First-principles data

Task: estimate the GGA-PBEsol result for TiMo2Ga (P4/mmm, tetragonal).
Answer: near-Fermi-level density of states (DOS, window half-width ≈ 0.2 eV) 0.521 states/eV per atom, polarization-averaged intraband plasma energy 5.373 eV, in-plane Drude plasma frequency 5.839 eV, bare c-axis plasma frequency ω_p,c 4.293 eV, directionally averaged resistivity–mean free path product 10.32 10⁻¹⁶ Ω m² and basal-plane ρλ 9.359 10⁻¹⁶ Ω m²

Q: What does LAK give for Hf2WNi (P4/mmm) (on the lattice of Ti2WNi)?
A: The near-Fermi-level density of states (DOS, window half-width ≈ 0.2 eV) is 0.703 states/eV per atom and the ⟨v_F⟩ is 4.480 10⁵ m/s.

Task: estimate the r²SCAN result for Zn4STe3 (I-42m).
Answer: hole effective mass (harmonic mean over directions) 0.267 mₑ

Q: What does PET-MAD-S 1.6 (machine-learned potential) give for Cs3H2F (P-3m1, trigonal)?
A: The C44 is 12.25 GPa, the ν_VRH is 0.230, the longitudinal wave speed c_L in a polycrystal is 2.497 km s⁻¹, the transverse sound velocity v_t of the polycrystalline aggregate is 1.478 km s⁻¹ and the elastic-constant Debye temperature T_D is 156.6 K.